DFT results

HSE06-D3(BJ)//r2SCAN+rVV10 run on hydroxylated α-cristobalite SiO2(101) with 4.9 single silanols per nm², etch step (*O)2(*S)SiF + HF(g) + NH3(g) → (*O)(*S)SiF2 + *OH + NH3(g) (HF breaking the Si-O back bond, with NH3 as the proton's relay; S in place of one of the site's O neighbours), in-plane supercell area: 1.63 nm2 (remark: r2SCAN+rVV10 missed its lab check on barriers; a better way to the gas may need less; a higher saddle may lie on the way; the saddle covers only a later part of the step) finished: overall barrier including desorption (largest rise from any state to a later one) = 1.78 eV
r2SCAN+rVV10 run on β-Si3N4(0001) surface with 6.0 NH2/nm² and 6.0 NH/nm², reaction N-H* + CoCp(CO)2 → N-Co(CO)2* + CpH (first ligand exchange), 1.50 nm² simulation cell (remark: this method missed its lab check on barriers; the path ends above the lowest product, and the step's own rise may be far lower) finished: overall energy barrier including desorption (largest rise from any state to a later one) = 2.32 eV
rev-vdW-DF2 run on diffusion of subsurface H toward the Al/Ru-terminated RuAl(110) surface, H adlayer at 10.5 at./nm² (8 at./cell), only the most weakly held atom starting below the surface, from its energetically preferred site within a depth of 2.15 Å to its preferred surface site (remark: not checked against measurements) finished: overall energy barrier without zero-point correction = 0.06 eV, ΔZPE‡ = -0.07 eV, attempt frequency ν_0 (T = 300 °C) = 1.3e+13 s⁻¹
rev-vdW-DF2 run on inward diffusion of O at the Ru(10-11) surface, the most weakly bound atom of an adsorbed layer of 4.5 O atoms/nm² (3 per cell), with the others left on the surface, from its most stable site on the surface to that up to 2.15 Å deep (remark: not checked against measurements) finished: overall energy barrier without zero-point correction = 3.06 eV, ΔZPE‡ = 0.01 eV, attempt frequency ν_0 (T = 300 °C) = 4.2e+12 s⁻¹
rev-vdW-DF2//r2SCAN+rVV10 run on monoclinic HfO2(001) bearing 7.6 bridging OH per nm² (hydroxylated), reaction O-H* + Zr(NMe2)4 → O-Zr(NMe2)3* + HNMe2 (first ligand exchange), computational cell spanning 1.06 nm^2 (remark: r2SCAN+rVV10 missed its lab check on barriers; no saddle was found; the barrier from the intact adsorbed state is unknown) finished: overall energy barrier including desorption (largest rise from any state to a subsequent one) = 0.47 eV
rev-vdW-DF2//r2SCAN+rVV10 run on HfF4(100), ligand transfer F* + TiCl4 → Cl* + TiFCl3, which hands Cl to a top Hf atom (originally bonded to 6 F; already with 1 Cl in place of as many F), 1.52 nm² cell (remark: r2SCAN+rVV10 missed its lab check on barriers; a lower path may exist; a more strongly bound state lies off this path; the barrier may be largely the molecule's release from another site) finished: overall barrier including desorption (largest rise from any state to a later one) = 1.01 eV
RPBE//r2SCAN+rVV10 run on hydroxylated α-Al2O3(0001), with 15.3 bridging OH per nm², reaction OH* + N2H4 → NHNH2* + H2O (surface group's replacement), 1.37 nm² cell (remark: not checked against measurements; a higher saddle may lie on the way; the path ends above the lowest product, and the step's own rise may be far lower; the product isn't quite the equation's) finished: overall energy barrier including desorption (largest rise from any state to a subsequent one) = 2.46 eV
rev-vdW-DF2//r2SCAN+rVV10 run on Ni(111) with its terrace covered by 1.2 Br per nm², etch step *Ni + *Br → NiBr(g) (the Ni is an adatom, and takes Br from the terrace), in-plane supercell area: 0.83 nm2 (remark: not checked against measurements; its electronic state is in doubt; the open-shell product is less sure) finished: overall barrier including desorption (largest rise from any state to a later one) = 3.51 eV
BEEF-vdW on rescaled rev-vdW-DF2 geometries run on inward diffusion of F at the Si-terminated tetragonal MoSi2(112) surface, the most weakly bound atom of an adsorbed layer of 9.7 F atoms/nm² (8 per cell), with the others left on the surface, from its most stable site on the surface to that up to 2.15 Å deep (remark: not checked against measurements; a whole plane shifted sideways, so it may depend on the slab's size; a lower route may have been missed) finished: overall energy barrier without zero-point correction = 5.98 eV
BEEF-vdW on rescaled rev-vdW-DF2 geometries run on hydrogen diffusion from below toward the Mo(111) surface, H_sub → H_ads at 1.9 atoms nm⁻², minimum-energy sites, subsurface site taken within the first 2.15 Å (remark: the same calculation in rev-vdW-DF2 missed its lab check; run without spin, though it may be magnetic) finished: overall energy barrier without zero-point correction = 0.37 eV
rev-vdW-DF2 run on in-diffusion of H at Si/Ti-terminated C54-TiSi2(131), axes chosen so that a < b < c, 1.4 hydrogen atoms per square nanometre, from its most stable site on the surface to its most stable site down to 2.15 Å below (remark: not checked against measurements) finished: overall energy barrier without zero-point correction = 0.89 eV, ΔZPE‡ = -0.04 eV, attempt frequency ν_0 (T = 300 °C) = 1e+13 s⁻¹